Calculated properties

[r²SCAN] Nb2Pd9Cu in P4/mmm: per-atom electron population of the occupied Nb(4d) states = 3.9, niobium 4d band centre (filled states only, Fermi level at zero) = -3.46 eV, per-atom electron population of the occupied Pd(4d) states = 9.2, palladium 4d band centre (filled states only, Fermi level at zero) = -3.33 eV, per-atom electron population of the occupied Cu(3d) states = 9.8, copper 3d band centre (filled states only, Fermi level at zero) = -1.84 eV
[r²SCAN] FeTi3Te6 in R-3: worst-axis ρ_0λ = 111 ×10⁻¹⁶ Ω m², current spin polarisation P = -64 %
[r²SCAN] Ti2Rh2Zn in #71: optical absorption per unit volume of a small spherical particle in water between 400 and 700 nm = 10 μm²/μm³, optical absorption per unit volume of a small spherical particle in water between 700 and 1350 nm = 5.3 μm²/μm³
[r²SCAN] Gd2Co12P7 in P-6: Gd 5d partial density of states at the Fermi level per eV per Gd atom = 0.33, Gd 4f partial density of states at the Fermi level per eV per Gd atom = 0.012, Co 3d partial density of states at the Fermi level per eV per Co atom = 0.38, P 3p partial density of states at the Fermi level per eV per P atom = 0.17